Computed values

Q: What does r2SCAN meta-GGA give for F6 Li1 Ra1 Rh1 [P312]?
A: The electron effective mass is 11.00 m_0.

Task: estimate the r2SCAN meta-GGA result for In4 O12 Sn3 [P1̄].
Answer: electron effective mass 0.20 m_0

Task: estimate the r2SCAN meta-GGA result for GdTa3O9 [P21/m].
Answer: electron effective mass 1.10 m_0

Task: estimate the r2SCAN meta-GGA result for BaSrAg2Se2F2 [P4mm].
Answer: electron effective mass 0.34 m_0

Q: What does r2SCAN+rVV10 give for Ce1 Cs1 Hg1 Te3 [Cmcm]?
A: The electron effective mass is 0.38 m_0.

Task: estimate the r2SCAN+rVV10 result for Br1 Li1 Sr1 Te1 [R3̄m].
Answer: electron effective mass 0.54 m_0

Q: What does r2SCAN+rVV10 give for C₁₄H₂₀O₆ [P1̄]?
A: The electron effective mass is 16.00 m_0.

Task: estimate the r2SCAN+rVV10 result for K3Na2I3Br2 [I4/mmm].
Answer: electron effective mass 0.41 m_0

Task: estimate the r2SCAN+U result for Fe2OF2 [C2/c].
Answer: electron effective mass 0.52 m_0

Task: estimate the r2SCAN+U result for Na2LiNiCl6 [P1].
Answer: electron effective mass 9.60 m_0

Task: estimate the r2SCAN meta-GGA result for Li3SbS3 [Pna21].
Answer: electron effective mass 0.74 m_0

Task: estimate the r2SCAN+rVV10 result for C₂₂H₂₄O₆S₂ [P1̄].
Answer: electron effective mass 8.90 m_0

Q: What does r2SCAN meta-GGA give for Ba1 O3 Sn1 [P2₁/c]?
A: The electron effective mass is 0.41 m_0.
Experimentally, Ba1 O3 Sn1 (cubic perovskite, Pm-3m) has an electron mass of 0.36 m_e (film, 7.6e+20 carriers per cm³, degenerate n-type, raised by nonparabolicity).

Q: What does r2SCAN meta-GGA give for Li1 O4 Pb1 Tl1 [Imma]?
A: The electron effective mass is 0.33 m_0.

Task: estimate the r2SCAN meta-GGA result for Ca1 Li4 N2 [I4₁/amd].
Answer: electron effective mass 0.34 m_0

Q: What does r2SCAN meta-GGA give for Ca1 Cu2 F9 [P321]?
A: The electron effective mass is 29.00 m_0.

Task: estimate the HSE06 hybrid DFT result for O8 Ru1 Ti3 [Immm].
Answer: electron effective mass 1.00 m_0

Task: estimate the r2SCAN meta-GGA result for K₄P₄O₈N₄H₄·4H₂O [P2₁/c].
Answer: electron effective mass 0.57 m_0

Q: What does r2SCAN+U give for Cr1 O6 Sb1 Zr1 [P4₂nm]?
A: The electron effective mass is 2.20 m_0.

Task: estimate the r2SCAN meta-GGA result for Ce1 S3 Sr1 [Pnma].
Answer: electron effective mass 37.00 m_0

Task: estimate the r2SCAN meta-GGA result for RhRuTaO6 [P42nm].
Answer: electron effective mass 6.60 m_0

Task: estimate the r2SCAN meta-GGA result for Li2 O8 Pd1 S2 [P1̄].
Answer: electron effective mass 20.00 m_0

Q: What does r2SCAN meta-GGA give for PuH₂CP₂O₆ [C2/m]?
A: The electron effective mass is 34.00 m_0.

Task: estimate the r2SCAN+rVV10 result for LiAgMgBr4 [Imma].
Answer: electron effective mass 0.30 m_0

Task: estimate the r2SCAN+rVV10 result for Br3 Hf2 I3 [P6̄2m].
Answer: electron effective mass 1.20 m_0

Task: estimate the r2SCAN+rVV10 result for C4H14F4N2O2V [P-1].
Answer: electron effective mass 15.00 m_0

Task: estimate the r2SCAN meta-GGA result for Cu1 Na1 O7 P2 [Cc].
Answer: electron effective mass 4.60 m_0

Task: estimate the r2SCAN meta-GGA result for Li1 Na4 O12 Pu3 [Im3̄m].
Answer: electron effective mass 1.70 m_0

Task: estimate the r2SCAN+rVV10 result for C₁₆H₁₆N₂O₄Se [C2/c].
Answer: electron effective mass 27.00 m_0

Task: estimate the r2SCAN+U result for orthorhombic Ni₄Nb₂O₉ [Pbcn].
Answer: electron effective mass 4.90 m_0

Task: estimate the r2SCAN+rVV10 result for C₁₁H₁₁BrO₂ [P1̄].
Answer: electron effective mass 11.00 m_0

Task: estimate the r2SCAN+rVV10 result for Ag2 Br8 Ca3 [C2/m].
Answer: electron effective mass 0.49 m_0